{"compound": "diffusion of the pair of substitutional As and a vacancy on Si sites along the Σ3 (112)[1-10] symmetric tilt grain boundary in diamond-cubic Si", "system": "in the 0 charge state", "method": "HSE06", "remark": "not checked against measurements", "energy of segregation of the defect from the Si bulk (negative when exothermic) [eV]": -0.84}